DFT results

1. Dy4Ni3Ga in Pmm2, orthorhombic: DFT (r2SCAN) formation enthalpy -0.48 eV atom⁻¹
2. Hf3ZrTc2 in P4/mmm: DFT (r2SCAN) formation enthalpy -0.35 eV atom⁻¹
3. La2NBr2 in R-3m, rhombohedral: r2SCAN+rVV10 formation enthalpy -1.93 eV atom⁻¹
4. MoSeS in P-3m1: HSE06+D3 formation enthalpy -0.85 eV atom⁻¹
5. irarsite (IrAsS) in P2_13, cubic: DFT (r2SCAN) formation enthalpy -0.70 eV atom⁻¹
6. V8GaC4 in P-3m1, trigonal: DFT (r2SCAN) formation enthalpy -0.53 eV atom⁻¹
7. Mg3Au6Zn in P2_1/m, monoclinic: DFT (r2SCAN) formation enthalpy -0.45 eV atom⁻¹
8. Sc6Au5Zn in Cmmm, orthorhombic: DFT (r2SCAN) formation enthalpy -0.79 eV atom⁻¹
9. LiAlTe2 in I-42d, tetragonal: hybrid DFT (HSE06) formation enthalpy -0.86 eV atom⁻¹
10. Dy2InGe2 in P4/mbm, tetragonal: DFT (r2SCAN) formation enthalpy -0.81 eV atom⁻¹
11. Hf3Ta2Ge3 in P6_3/mcm, hexagonal: DFT (r2SCAN) formation enthalpy -0.66 eV atom⁻¹
12. Mn3Ni12Sb in P4/mmm: DFT (r2SCAN) formation enthalpy -0.17 eV atom⁻¹
13. In3AsTe3 in Cm: r2SCAN+rVV10 formation enthalpy -0.39 eV atom⁻¹
14. Sc2ZrN3 in Immm: DFT (r2SCAN) formation enthalpy -2.15 eV atom⁻¹
15. RaCa2O3 in P-3m1, trigonal: DFT (r2SCAN) formation enthalpy -2.86 eV atom⁻¹
16. CrTa3Se6 in P6322: DFT (r2SCAN) formation enthalpy -0.93 eV atom⁻¹
17. DyFeB in P4/nmm, tetragonal: r2SCAN+rVV10 formation enthalpy -0.34 eV atom⁻¹
18. Ba4Ge2Te5Se3 in P1, triclinic: r2SCAN+rVV10 formation enthalpy -1.39 eV atom⁻¹
19. K3InP2 in Ibam, orthorhombic: DFT (r2SCAN) formation enthalpy -0.54 eV atom⁻¹
20. Ta2Mo in I4/mmm, tetragonal: r2SCAN+rVV10 formation enthalpy -0.16 eV atom⁻¹
21. Ca2Pd2Bi in Immm, orthorhombic: DFT (r2SCAN) formation enthalpy -0.79 eV atom⁻¹
22. Pa2Ir6B in Fm-3m: DFT-PBEsol formation enthalpy -0.78 eV atom⁻¹
23. Y5Tl2Te2 in Cmce, orthorhombic: DFT (r2SCAN) formation enthalpy -0.97 eV atom⁻¹
24. TlBi3O4Cl2 in P4/mmm: HSEsol formation enthalpy -1.19 eV atom⁻¹